- AlInV2O8 (C2/m): LDA+U InVO4–AlVO4 mixing energy (Cmcm endmembers as reference) -3.934 meV atom⁻¹